{"compound": "Ga3AlAs4", "space_group": "I-42m", "system": "(211) surface", "method": "DFT-r2SCAN", "surface energy σ [J/m²]": 0.89}
{"compound": "Fe5Co3", "space_group": "Im-3m", "method": "DFT-r2SCAN", "crystallographic density Dx [g cm⁻³]": 8.30, "energy relative to competing phases [meV atom⁻¹]": -1, "cohesive energy of the solid [eV/atom]": 4.87, "DOS at the Fermi level [per eV per atom]": 0.24}
{"compound": "La2Cu3In5", "space_group": "Ibam, orthorhombic", "method": "DFT-r2SCAN", "elongation of the Wulff shape": 1.06, "flatness of the Wulff construction": 1.009, "dominant facet family's share of the equilibrium crystal shape (ECS) area [%]": 18, "average surface energy of the equilibrium crystal shape [J/m²]": 1.00, "energy of formation of a 5 nm nanocrystal [eV/atom]": -0.258, "ECS sphericity": 0.97}
{"compound": "orthorhombic yttrium chromite (121) surface", "method": "DFT-r2SCAN", "remark": "on (121), next to Cr, O and Y", "r²SCAN co-adsorption energy of adjacent H2 fragments [eV]": -1.18}
{"compound": "MgZn3Se4", "space_group": "P-43m", "method": "derived from HSE06, and from the study of doping limits (r²SCAN+rVV10, against HSE06's band edges)", "width of the Fermi-level window between the doping limits [eV]": 2.92}
{"compound": "SrSbSe2F", "space_group": "P4/nmm, tetragonal", "system": "sulfur interstitial", "method": "the study of a defect (r²SCAN+rVV10, against HSE06's band edges)", "ΔHf of the defect at EF = E_VBM + Eg/2 in its most favorable growth limit [eV]": 0.34, "formation energy of the interstitial with the Fermi level at midgap, referenced to the pure element [eV]": 0.01}
{"compound": "Rb3SrNb4(PO4)8", "space_group": "C2/m, monoclinic", "method": "DFT-HSE06", "calculated bandgap energy [eV]": 0.00}
{"compound": "C6H4B2N2SeCl6", "space_group": "C2/c, monoclinic", "system": "antisite boron on the carbon sublattice", "method": "the study of a defect (r²SCAN+rVV10, against HSE06's band edges)", "ΔHf of the defect at EF = E_VBM + Eg/2 in its most favorable growth limit [eV]": 2.71}
{"compound": "RhBe", "space_group": "Pm-3m, cubic", "method": "DFT-r2SCAN", "rigidity modulus [GPa]": 113, "Young modulus [GPa]": 291}
{"compound": "Zr3SnO8", "space_group": "P1", "method": "r²SCAN, of the electrons alone, at long wavelengths", "Δn": 0.096, "RI": 2.167}
{"compound": "brownmillerite (tetracalcium aluminoferrite)", "method": "r²SCAN+U", "atomic volume [Å3/atom]": 12.0}
{"compound": "Mn2FeAl", "space_group": "Imm2, orthorhombic", "method": "DFT-r2SCAN", "rigidity modulus [GPa]": 77, "Young modulus [GPa]": 186}